a relaxation time of 10 fs in PBE with spin-orbit coupling predicts that CaNd3ON3 [P4/mmm] (temperature: 600, doping: 20) has a p-type PF_max (600 K, τ = 10 fs) of 63.1 μW/(cm K²).